Computed values

[r²SCAN+rVV10] Zn4SSe3 (Cm), neutral Se vacancy (site 3 of 3), 32-atom cell, from the pure elements: energy of formation = 3.9 eV
[HSE06] orthorhombic NaAlP2S6 (Fdd2, No. 43), neutral sulfur vacancy (site 2 of 3), 40-atom simulation cell, with respect to the elemental phases (remark: doubtful: it includes the strain energy of another functional's geometry): energy of formation = 1.5 eV
[mBEEF] tetragonal BaMg2PtAu (I4mm, No. 107), neutral carbon in an interstitial position, 25-atom simulation cell, with respect to the elemental phases (remark: doubtful: it includes the strain energy of another functional's geometry): energy of formation = 1.8 eV
[LDA] tetragonal Sr2Zn7Al (P-4m2, No. 115), neutral interstitial aluminum, 30-atom simulation cell, with respect to the elemental phases (remark: doubtful: it includes the strain energy of another functional's geometry): energy of formation = 0.6 eV
[r²SCAN+D3(BJ)] cubic VF3 (Pm-3m, No. 221), neutral interstitial vanadium, 32-atom host supercell, F-rich regime: energy of formation = 14.2 eV
[r²SCAN+rVV10+SOC] hexagonal HfZrSbAs (P6_3mc, No. 186), neutral antimony vacancy, 32-atom simulation cell, with respect to the elemental phases (remark: doubtful: it includes the strain energy of another functional's geometry): energy of formation = 4.0 eV
[HSE06] orthorhombic FeAs2O (Pmc2_1, No. 26), neutral copper in an interstitial position, 32-atom simulation cell, with respect to the elemental phases (remark: doubtful: it includes the strain energy of another functional's geometry): energy of formation = 1.6 eV
[r2SCAN] tetragonal Mg2Pt4AlSi3 (P-4m2, No. 115), neutral antisite silicon on the magnesium sublattice, 40-atom simulation cell, with respect to the elemental phases: energy of formation = 2.6 eV
[WC] HfTiZnGa (I-4m2), neutral Hf vacancy, 32-atom cell, from the pure elements (remark: doubtful: it includes the strain energy of another functional's geometry): energy of formation = 1.9 eV
[rev-vdW-DF2] ScGeSbSe4 (R3m), neutral Se vacancy (next to 3 Ge), 28-atom cell, from the pure elements: energy of formation = 2.4 eV
[LDA] rhombohedral In5Ga2As7 (R3m, No. 160), neutral indium vacancy (site 2 of 5), 42-atom simulation cell, with respect to the elemental phases (remark: doubtful: it includes the strain energy of another functional's geometry): energy of formation = 3.4 eV
[GAM] Cu2HgI4 (P-42m), neutral Hg-on-I antisite, 28-atom cell, from the pure elements (remark: doubtful: it includes the strain energy of another functional's geometry): energy of formation = 1.5 eV
[SCAN+rVV10] triclinic Cd3Hg3SeTe5 (P1, No. 1), neutral mercury vacancy (next to 4 Te), 24-atom simulation cell, with respect to the elemental phases (remark: doubtful: it includes the strain energy of another functional's geometry): energy of formation = 1.8 eV
[HSE06] tetragonal CaLa4Te5 (I4/mmm, No. 139), neutral antisite lanthanum on the tellurium sublattice (next to 4 Ca and 2 La), 50-atom simulation cell, with respect to the elemental phases (remark: doubtful: it includes the strain energy of another functional's geometry): energy of formation = 6.3 eV
[PBEsol] orthorhombic Ba2TaAs3 (Cmcm, No. 63), neutral barium vacancy, 24-atom simulation cell, with respect to the elemental phases: energy of formation = 2.8 eV
[r2SCAN] monoclinic FrCuCl3 (C2/c, No. 15), neutral chlorine vacancy (5-fold site), 30-atom simulation cell, with respect to the elemental phases: energy of formation = 1.3 eV